Computed values

According to PBEsol+D3, monoclinic C5H8F4N2O in C2/c (+1.5% biaxial strain in (001), no Poisson relaxation) has a computed minimum direct band gap of 4.296 eV.
At the r2SCAN level, monoclinic Al2Ga6P2Sb5As in Cm (remark: doubtful: the gap is so narrow that the bands may be inverted) shows an electron effective mass of 0.07 m0.